Simulation summary

With DFT (PBE), we obtain for the (010) facet of scandium indium nitride (Sc₅InN₆) [C2/m, monoclinic] (4.8 Å thick film) a mean nearest-neighbor separation of 2.218 Å, a slab thickness d between the centres of the outermost atoms of 3.199 Å and a separation of the closest pair of atoms of 2.191 Å.
With DFT (PBEsol), we obtain for the (112̄0) facet of NiAs-type SnPt (6.2 Å thick film) a mean nearest-neighbor separation of 2.674 Å, a slab thickness d between the centres of the outermost atoms of 4.085 Å and a separation of the closest pair of atoms of 2.650 Å.
Calculations on the (110) facet of intermetallic ScZrCu₂ [P4/mmm, tetragonal] (6.8 Å thick film) with DFT (PBEsol) yield a mean nearest-neighbor separation of 2.686 Å, a slab thickness d between the centres of the outermost atoms of 4.754 Å and a separation of the closest pair of atoms of 2.635 Å.
Calculations on the (010) facet of intermetallic CoNiCu [Imm2, orthorhombic] (5.3 Å thick film) with DFT (PBEsol) yield a mean nearest-neighbor separation of 2.434 Å, a slab thickness d between the centres of the outermost atoms of 3.539 Å and a separation of the closest pair of atoms of 2.416 Å.
With DFT (PBEsol), we obtain for the (101̄0) facet of intermetallic NiCdSn₂ [P3̄m1, trigonal] (7.3 Å thick film) a mean nearest-neighbor separation of 2.571 Å, a slab thickness d between the centres of the outermost atoms of 5.856 Å and a separation of the closest pair of atoms of 2.513 Å.
With DFT (PBEsol), we obtain for the (11-20) surface of YCoO3 [R-3c] (8.0 Å film) a mean nearest-neighbor separation of 1.937 Å, a slab thickness d between the centres of the outermost atoms of 7.274 Å and a separation of the closest pair of atoms of 1.822 Å.
With DFT (PBEsol), we obtain for the (001) facet of ordered Ge₀.₅Si₀.₅O₂ [P2₁/c, monoclinic] (9.4 Å thick film) a mean nearest-neighbor separation of 1.732 Å, a slab thickness d between the centres of the outermost atoms of 8.795 Å and a separation of the closest pair of atoms of 1.639 Å.
Calculations on the (110) facet of intermetallic AuCuAl₄ [Cmme, orthorhombic] (11.0 Å thick film) with DFT (PBEsol) yield a mean nearest-neighbor separation of 2.522 Å, a slab thickness d between the centres of the outermost atoms of 9.383 Å and a separation of the closest pair of atoms of 2.431 Å.
With PBE+D3(BJ), we obtain for a two-dimensional crystal of InSb₃Se₂Te₄ [Pm, monoclinic] (2L) a mean nearest-neighbor separation of 2.916 Å, a thickness t measured between outermost atomic centres of 16.93 Å and an average layer spacing d_avg of 9.712 Å.
Calculations on the (10-10) surface of wurtzite ZnO [P63mc] (8.4 Å film) with DFT (PBEsol) yield a mean nearest-neighbor separation of 1.902 Å, a slab thickness d between the centres of the outermost atoms of 6.596 Å and a separation of the closest pair of atoms of 1.846 Å.
With r2SCAN meta-GGA, we obtain for the (110) facet of calcium boride (CaB₆) [Pm3̄m, cubic] (8.8 Å thick film) a mean nearest-neighbor separation of 1.851 Å, a slab thickness d between the centres of the outermost atoms of 7.560 Å and a separation of the closest pair of atoms of 1.636 Å.
With DFT (PBEsol), we obtain for the (0001) facet of intermetallic Cu₃Sn [P6₃/mmc, hexagonal] (6.4 Å thick film) a mean nearest-neighbor separation of 2.616 Å, a slab thickness d between the centres of the outermost atoms of 4.756 Å and a separation of the closest pair of atoms of 2.577 Å.
Calculations on the (112̄0) facet of wurtzite InP [P6₃mc, hexagonal] (8.4 Å thick film) with r2SCAN meta-GGA yield a mean nearest-neighbor separation of 2.518 Å, a slab thickness d between the centres of the outermost atoms of 6.665 Å and a separation of the closest pair of atoms of 2.495 Å.
With DFT (PBE), we obtain for the (11-20) surface of GaAlNP [R3m] (7.0 Å film) a mean nearest-neighbor separation of 1.936 Å, a slab thickness d between the centres of the outermost atoms of 6.019 Å and a separation of the closest pair of atoms of 1.734 Å.
Calculations on the (100) facet of zirconium tantalum carbide (ZrTa₄C₅) [C2/m, monoclinic] (9.1 Å thick film) with DFT (PBEsol) yield a mean nearest-neighbor separation of 2.106 Å, a slab thickness d between the centres of the outermost atoms of 7.955 Å and a separation of the closest pair of atoms of 2.008 Å.
With DFT (PBE), we obtain for the (010) surface of PtAuSn8 [C222] (17.6 Å film) a mean nearest-neighbor separation of 2.819 Å, a slab thickness d between the centres of the outermost atoms of 14.54 Å and a separation of the closest pair of atoms of 2.767 Å.
Calculations on the (110) facet of Pt2Mo-type Ni₂Mo (6.3 Å thick film) with DFT (PBEsol) yield a mean nearest-neighbor separation of 2.504 Å, a slab thickness d between the centres of the outermost atoms of 4.117 Å and a separation of the closest pair of atoms of 2.494 Å.
With DFT (PBE), we obtain for the (101̄0) facet of gamma-Bi₂Pt (17.3 Å thick film) a mean nearest-neighbor separation of 2.778 Å, a slab thickness d between the centres of the outermost atoms of 16.15 Å and a separation of the closest pair of atoms of 2.705 Å.
With DFT (PBEsol), we obtain for the (101̄0) facet of intermetallic CoPd [R3̄m, rhombohedral] (5.3 Å thick film) a mean nearest-neighbor separation of 2.451 Å, a slab thickness d between the centres of the outermost atoms of 4.626 Å and a separation of the closest pair of atoms of 2.363 Å.
With rev-vdW-DF2, we obtain for a sheet of tetragonal FeTe [P4/nmm] (2 layers) a mean nearest-neighbor separation of 2.559 Å, a thickness t measured between outermost atomic centres of 10.25 Å and an average layer spacing d_avg of 6.554 Å.
With DFT (PBEsol), we obtain for the (112̄0) facet of intermetallic AuAg₃ [R3̄m, rhombohedral] (4.3 Å thick film) a mean nearest-neighbor separation of 2.795 Å, a slab thickness d between the centres of the outermost atoms of 2.782 Å and a separation of the closest pair of atoms of 2.767 Å.
Calculations on the (112̄0) facet of titanium nickel silicide (TiNiSi₄) [R3̄m, rhombohedral] (7.3 Å thick film) with DFT (PBEsol) yield a mean nearest-neighbor separation of 2.322 Å, a slab thickness d between the centres of the outermost atoms of 5.500 Å and a separation of the closest pair of atoms of 2.258 Å.
With PBE+D3(BJ), we obtain for a two-dimensional crystal of SnTaS₃Se [Pm, monoclinic] (2L) a mean nearest-neighbor separation of 2.493 Å, a thickness t measured between outermost atomic centres of 8.803 Å and an average layer spacing d_avg of 5.791 Å.
Calculations on the (100) facet of yttrium nickel phosphide (YNi₂P₂) [I4/mmm, tetragonal] (7.7 Å thick film) with DFT (PBEsol) yield a mean nearest-neighbor separation of 2.320 Å, a slab thickness d between the centres of the outermost atoms of 5.949 Å and a separation of the closest pair of atoms of 2.164 Å.
With r2SCAN meta-GGA, we obtain for the (010) facet of TiO₂-II [Pbcn, orthorhombic] (8.4 Å thick film) a mean nearest-neighbor separation of 1.843 Å, a slab thickness d between the centres of the outermost atoms of 7.070 Å and a separation of the closest pair of atoms of 1.804 Å.
With DFT (PBE), we obtain for the (110) facet of calcium oxide (CaO) (6.8 Å thick film) a mean nearest-neighbor separation of 2.242 Å, a slab thickness d between the centres of the outermost atoms of 4.890 Å and a separation of the closest pair of atoms of 2.240 Å.
With DFT (PBEsol), we obtain for the (010) facet of ordered Mg₀.₇₅Zn₀.₂₅O [C2/m, monoclinic] (4.5 Å thick film) a mean nearest-neighbor separation of 2.029 Å, a slab thickness d between the centres of the outermost atoms of 2.939 Å and a separation of the closest pair of atoms of 1.981 Å.
Calculations on the (100) surface of LiBGeO4 [I-4] (9.1 Å film) with DFT (PBE) yield a mean nearest-neighbor separation of 1.578 Å, a slab thickness d between the centres of the outermost atoms of 8.215 Å and a separation of the closest pair of atoms of 1.451 Å.
With DFT (PBE), we obtain for the (110) facet of chromium vanadium oxide (CrVO₄) [I4₁md, tetragonal] (9.1 Å thick film) a mean nearest-neighbor separation of 1.802 Å, a slab thickness d between the centres of the outermost atoms of 8.764 Å and a separation of the closest pair of atoms of 1.719 Å.
Calculations on the (110) facet of intermetallic VAuZn₂ [P4/mmm, tetragonal] (7.7 Å thick film) with DFT (PBEsol) yield a mean nearest-neighbor separation of 2.620 Å, a slab thickness d between the centres of the outermost atoms of 6.109 Å and a separation of the closest pair of atoms of 2.523 Å.
With DFT (PBE), we obtain for the (101̄0) facet of intermetallic Mg₂Zn [P6̄2m, hexagonal] (13.9 Å thick film) a mean nearest-neighbor separation of 2.835 Å, a slab thickness d between the centres of the outermost atoms of 12.45 Å and a separation of the closest pair of atoms of 2.708 Å.
Calculations on the (100) surface of In2GaSb3 [I-4m2] (4.6 Å film) with DFT (PBE) yield a mean nearest-neighbor separation of 2.751 Å, a slab thickness d between the centres of the outermost atoms of 3.264 Å and a separation of the closest pair of atoms of 2.652 Å.